Simulation summary

Within PET-MAD-S 1.6+D3(BJ) (machine-learned potential), Y2Sc3In2N7 (space group Imm2) is found to have a lowest zone-center optical phonon frequency (negative if imaginary) of 92.87 cm⁻¹.